Calculated properties

BrF3 (bromine(III) fluoride) (Cmc21) by DFT-LDA (remark: doubtful: it relaxed to a cell whose proportions differ from the given one's by over 8%) => mean electron mass 1.51 m_e
FeMnLi2O4 (P2), ε_[010] = +0.75%, uniaxial by GGA-PBEsol (remark: doubtful) => lattice constant c 4.083 Å, longest distance from Fe to its first shell of neighbours 2.124 Å
CoNiRuTa (Pmmm) by GGA-PBEsol => energy of formation -0.26 eV/atom
IrTiO4 (Cmmm) by GGA-PBE => density of states within about 0.2 eV of the Fermi level 0.393 states/eV per atom
WSe3 (P4/ncc) by PET-MAD-S 1.6 (machine-learned potential) (remark: without LO-TO splitting) => top optical phonon 343 cm-1
Al2InP3 (P3m1), lattice fixed to that of InAl2As3 by GGA-PBE => calculated band gap 1.26 eV
GeBiSbSe4 (I-4m2) by MACE-MPA-0 (machine-learned potential) (remark: without LO-TO splitting) => top optical phonon 150 cm-1
PdNiAg2 (Pmmm), +1.6% biaxial strain in the (010) plane by r²SCAN => net moment 0.21 μB/atom
PbP, atomically thin sheet by GGA-PBEsol => ionization energy 5.35 eV
ordered Sn0.375Ge0.0625Si0.5625 (R3m), ε_[11-20] = -1%, uniaxial by GGA-PBE => lattice constant c 82.50 Å, density 4.150 g/cm³, mean distance to the nearest neighbour 2.473 Å, shortest distance from Si to its first shell of neighbours 2.360 Å, longest distance from Si to its first shell of neighbours 2.586 Å, mean transverse strain 0.226 %
VPtTe4 (P2/m) by PBE+D3(BJ) => lattice constant a 5.618 Å, lattice constant b 3.835 Å, lattice constant c 6.836 Å, density 8.529 g/cm³, mean distance to the nearest neighbour 2.691 Å, β of the conventional cell 90.74 °
Pb5HfC3Ge3 (P3m1), under 4 GPa pressure by GGA-PBE => density of states within about 0.4 eV of the Fermi level 0.441 states/eV per atom
GaMg4Sb (R-3m) by DFT-LDA => energy of formation -0.22 eV/atom
ScGaN2 (P4/mmm), on the lattice of ScInN2 by GGA-PBE (remark: doubtful) => density of states within about 0.2 eV of the Fermi level 0.062 states/eV per atom
Li2TaPO6 (P4/m) by PET-OMAD-S (machine-learned potential) => bulk modulus 188 GPa
MgSrS2 (P4/mmm) by r²SCAN => hole mass (harmonic mean over directions) 0.491 m_e